We ran harmonic transition-state theory on RPBE//rev-vdW-DF2 on the reaction SiH3Cl* → SiH2Cl* + H* on Si-terminated Mo3Si(110) precovered with 17.0 O per nm² (1.35 nm² cell) (remark: the surface itself rearranges; the layer rearranges into a lower form than its reference; it may split as it lands; the layer has a lower arrangement that the search missed; counts from the reactant's rearranged layer; the top may be too high, as its layer is in a higher form than the reactant's; the search may have missed a lower arrangement of the layer; may include a further rebuilding of the surface; only an estimate, as no saddle converged; the reactant is unbound in this method, so this means little) and found that its log10 of the forward rate constant in s⁻¹ (200 °C) is -39.1, its log10 of the forward rate constant in s⁻¹ (300 °C) is -30.4 and its log10 of the forward rate constant in s⁻¹ (400 °C) is -24.2. When polar o-ZrO₂ with 6.25% of the cations replaced by Mg and 3.12% of the O sites left vacant as compensation ((001) film, +2% biaxial strain, one Zr₃₀Mg₂O₆₂ SQS) is calculated with HSE06 on r2SCAN+rVV10 geometries (remark: not checked against measurements), the calculated band gap (counting any defect levels) is 5.2 eV. We ran r2SCAN on r2SCAN+rVV10 geometries on a surface Ru atom (bonded to 9 Ru, and to N of the adsorbate; 0.1 Å above the adsorbate-free surface's top heavy atom) beside intact adsorbed (3-aminopropyl)triethoxysilane on clean Ru(0001) surface (surface concentration Γ = 0.63 nm⁻²) and found that its Bader charge of Ru (ground state) is 0.10 e and its Bader charge of Ru (with the core hole, counting its charge) is -0.18 e. We ran hybrid DFT (HSE06) on Si on Ga's site next to a vacancy of As in zinc-blende GaAs (F-43m) (charge +1, spin 1/2, about Cs symmetry, nucleus: As with 4 Ga at 2.44 to 2.50 Å, 6.13 Å from the atom with the most spin, mean of 2 alike) (remark: this charge is never the stable one) and found that its quadrupole coupling eQVzz/h of ⁷⁵As is 26.7 MHz, its field-gradient asymmetry η is 0.76, its net spin on the atom (in its Voronoi cell) is 0.032 electrons, its net s spin on the atom (in its PAW sphere) is 0.003 electrons and its net p spin on the atom (in its PAW sphere) is 0.016 electrons. We ran r2SCAN-D4/SMD//B3LYP-D4 on the aqueous cleavage of the Si-H bond of SiH2(NH2)-H (a cluster model of hydrogen-rich nitride or polysilazane) by HF (3 extra explicit H2O, [etchant] = 1 M, associative pathway) (remark: this method missed its lab check) and found that its Gibbs energy of the reactant complex relative to the separated reactants (25 °C) is 6.4 kJ/mol, its Gibbs energy of the first transition state relative to the separated reactants (Si-F forms, 25 °C) is 21.5 kJ/mol, its Gibbs energy of the first intermediate relative to the separated reactants (adduct, 25 °C) is -45.6 kJ/mol, its Gibbs energy of the second transition state relative to the separated reactants (Si-O forms, 25 °C) is 1.3 kJ/mol, its Gibbs energy of the second intermediate relative to the separated reactants (adduct, 25 °C) is -4.2 kJ/mol and its Gibbs energy of the third transition state relative to the separated reactants (Si-H breaks and 3 H transfers, 25 °C) is 33.1 kJ/mol. When the reaction SiH2I2* → SiH2I* + I* on Si-terminated NbSi2(10-12) precovered with 7.8 CH3O per nm² (1.53 nm² cell) is calculated with harmonic transition-state theory on rev-vdW-DF2 (remark: this method missed its lab check on clean surfaces' barriers; the saddle has no imaginary mode on a rigid slab; the surface itself rearranges; the layer rearranges into a higher form than its reference, and a lower one may exist; any barrier to entering the layer is left out), the log10 of the reaction probability per collision from the gas (300 °C, if the layer doesn't block it) is -27.7. We ran PBE0-D3(BJ) on r2SCAN+rVV10 geometries on the reaction Si-O + NH3 → Si-NH2 + H-O of one molecule with one Si-O bond in SiOₓ (amorphous, x = 1.5, cell formula Si₄₄O₆₆) (for a single 1.64 Å bond selected for its low transition-state energy, attacked Si coordinated by 3 O and 1 Si, leaving O by 2 Si, Si–O–Si angle 141°) (remark: barely checked against measurements; the glass is a bond-switching model; probably about 0.2 eV too low, to judge by coupled cluster on molecules) and found that its transition-state energy (relative to the free gas and the empty glass) is 0.58 eV and its activation barrier (from the molecule's lowest state beside the bond) is 1.07 eV. We ran DFT (r2SCAN) on an interstitial silicon atom (Siᵢ) in MgZn₃Se₄ (#215) (alloy with an ordered atomic arrangement) (remark: the guest may have taken a host atom's site) and found that its distance from the Si atom to its nearest neighbour, Se (charge +4) is 2.30 Å. When randomly distributed substitutional Ag on Rh sites in Rh (#225) (5.8 for every 100 atomic sites of the perfect crystal) is calculated with r2SCAN on PBEsol geometries, the rough share of the projected density of states at the Fermi level (on Rh) is 98 % and the rough share of the projected density of states at the Fermi level (on Ag) is 2 %. When the reaction Ge-Se + H2O → Ge-OH + H-Se of one molecule with one Ge-Se bond in GeSe in non-crystalline form (at one 2.37 Å bond picked as typical, with the attacked Ge bonded to 2 Se and 2 Ge, and the leaving Se to 2 Ge at an angle of 107° to the bond, in the product) is calculated with r2SCAN+rVV10 (remark: a learned potential made the glass), the distance from the attacked Ge to the leaving Se is 3.51 Å, the distance from the attacked Ge to the molecule's O is 1.83 Å, the distance from the molecule's O to the transferred H is 4.15 Å and the distance from the leaving Se to the transferred H is 1.48 Å. When the reaction H(g) → H(surface) on rearranged form of bare β-Si3N4(0001), after adsorbing 12.0 H per nm² (1.50 nm² cell) is calculated with RPBE//r2SCAN+rVV10 (remark: not checked against measurements; a rebuilt layer, which a real surface needn't reach; its edge-sharing tetrahedra may be unusually reactive), the mean reaction energy (from zero up to this coverage) is -3.33 eV. When lithium diffusion by exchange with a vacancy in TiC (#225) (substitutional on the Ti site, paired with V_Ti) is calculated with optB86b-vdW on r2SCAN geometries (remark: the same calculation in r2SCAN missed its lab check; a lower path may be missing), the activation energy of diffusion at a fixed vacancy concentration is 3.28 eV.